La2GeSi in Amm2
functional: PET-OMAD-S (machine-learned potential)
atomic volume: 25.7 Å3/atom

RbKS5 in Cm
functional: DFT-r2SCAN
static dielectric constant ε_0: 5.5

MgIn2Se4 in Fd-3m
functional: DFT-PBEsol
remark: doubtful
static dielectric constant ε_0: 14.0

Y2Zn4AlGa3 in C222
functional: DFT-r2SCAN
ΔE_f: -0.48 eV/atom

MgBe2ZnSeS3 in Cm
functional: DFT-PBEsol
direction-averaged hole mass m_h (harmonic mean): 0.468 m0
polycrystalline shear modulus in the Voigt-Reuss-Hill approximation: 35.60 GPa
aggregate Young's modulus Y (VRH): 92.38 GPa
maximum zone-centre phonon frequency ω_max of the modelled cell: 546.8 cm⁻¹
mixing energy relative to MgBe2ZnSe4 and MgBe2ZnS4 in the P-42m structure: 7.737 meV atom⁻¹
Poisson's ratio (Voigt–Reuss–Hill average): 0.297

Ta3Li2 in I4/mmm
functional: DFT-HSE06
atomic volume: 17.4 Å3/atom

RbNaMg2P2 in P4mm, lattice parameters set to KNaMg2P2 values
functional: DFT-PBEsol
static dielectric constant ε_0: 14.1

GaIBr in C2/m
functional: HSE06+D3(BJ)
K_0: 12 GPa